1. diamond cubic Si in Fd-3m, interstitial C next to interstitial O, net spin 1 μB at charge +1 and 0 μB at charge 0: DD-r2SCAN (remark: such values missed their lab check) vertical emission energy if radiative (electron capture at charge +1) 0.67 eV, vertical photoionization energy (electron release from charge 0) 0.86 eV, vertical emission energy if radiative (hole capture at charge 0) 0.29 eV, vertical photoionization energy (hole release from charge +1) 0.48 eV
2. α-cristobalite SiO2(101) slab with single (Q3) silanols at a coverage of 4.9 nm⁻², C atom (in C8H18MoN2; bonded to 3 H and C; one of 6 alike) of the adsorbed product of the step O-Mo(NtBu)2(NMe2)* + H → O-Mo(NtBu)2* + HNMe2 (earlier: Mo(NtBu)2(NMe2)2 binds at O-H and loses NMe2 as HNMe2), surface coverage 0.61 nm⁻²: r2SCAN+rVV10 (remark: the product may have lower forms) bond length C-H 1.09 Å, bond length C-C 1.53 Å, height above the adsorbate-free surface's top heavy atom 3.0 Å
3. a-InGaZnO4 at a low density of 5.24 g/cm³, O atom (bonded to 1 In, 1 Ga and 2 Zn; to 1 In, 1 Ga and 1 Zn without the defect; 3.09 Å from the defect) at interstitial H (charge -1; as a hydroxyl; nearest metals Ga at 2.4 Å, Zn at 2.8 Å, In at 2.9 Å, Ga at 3.0 Å and Ga at 3.2 Å): HSE06 on r2SCAN geometries (remark: such values missed their lab check; a learned potential made the glass; it may ionize in a larger cell; metals trap two of the electrons, and in HSE06 such forms are almost never as stable as charge +1; includes a lasting rearrangement of the glass) quadrupole coupling C_Q of ¹⁷O -3.19 MHz
4. Si(CH3)(OC(CH3)(CHC(CH3)(O))) on Ru(0001): optB88-vdW//rev-vdW-DF2 (remark: the same calculation in rev-vdW-DF2 missed its lab check) formation energy (against CH4(g), SiH4(g), H2O(g) and H2(g)) 2.04 eV
5. gas-phase dissociation Bi(OMe)3 → Bi(OMe)2 + OCH3: B2GP-PLYP-D3(BJ)//ωB97X-D3(BJ) (remark: not checked against measurements) bond dissociation energy at 0 K 2.80 eV
6. hydroxyl-covered monoclinic HfO2(-111) with OH densities of 2.3 nm⁻² (terminal) and 2.3 nm⁻² (bridging), C atom (bonded to H and 2 C; one of 5 alike) of intact adsorbed benzaldehyde, surface coverage 0.76 nm⁻²: PBEsol ΔSCF on r2SCAN+rVV10 geometries (remark: its lab check passed, but had no case like this) core-level C 1s binding energy (from the vacuum level of the adsorbate-free surface, calibrated to one measured line) 290.67 eV